Calculated properties

PBEsol run on rhombohedral Al4 C6 Ti3 (R3̄m, No. 166), neutral Va_C (next to 3 Al and 3 Ti), 52-atom supercell, elemental reference states finished: defect formation energy = 0.5 eV
PET-OMat-S (machine-learned potential) run on rhombohedral B2 C1 Np1 (R3̄m, No. 166), neutral B_C, 24-atom supercell, elemental reference states finished: defect formation energy = 0.9 eV
PBEsol run on tetragonal Al1 Mg2 Rh2 (P4/mbm, No. 127), neutral Va_Mg, 40-atom supercell, elemental reference states finished: defect formation energy = 2.6 eV
r²SCAN run on trigonal Ag1 Au1 Cu1 In1 (P3m1, No. 156), neutral Va_Ag, 36-atom supercell, elemental reference states (remark: doubtful: the cells may differ in a second way, such as a distortion that only some of them made, so their differences needn't come from the stated change) finished: defect formation energy = 0.6 eV
MS1 run on tetragonal Ga1 Ge1 Ru4 Zn2 (P4/mmm, No. 123), neutral Ge_Ru, 32-atom supercell, elemental reference states (remark: doubtful: it includes the strain energy of another functional's geometry) finished: defect formation energy = 0.4 eV
r2SCAN+D3(BJ) run on trigonal ordered Na₀.₅Li₀.₅BeAs (P3̄m1, No. 164), neutral Beᵢ, 54-atom supercell, elemental reference states finished: defect formation energy = 3.2 eV
r²SCAN run on hexagonal Mo1 P2 Pd1 (P6₃/mmc, No. 194), neutral Pᵢ, 32-atom supercell, elemental reference states finished: defect formation energy = 2.8 eV
TM run on Y4Ir4Ga (C2/m), neutral Y vacancy (6-fold site), 27-atom cell, from the pure elements (remark: doubtful: it includes the strain energy of another functional's geometry) finished: defect formation energy = 4.4 eV